DFT results

## In2GaAlS6 (C2/c)
DFT-r2SCAN results
splitting of the top two valence bands: 0.00 eV